With hybrid DFT (HSE06), we obtain for monoclinic AcHO2 (100) in P2_1, No. 4 (12.7 Å thick layer) a calculated band gap E_g of 4.3 eV.
Calculations on hexagonal FeCo5 in P-62m, No. 189 with DFT (LDA) yield a calculated band gap E_g of 0.0 eV.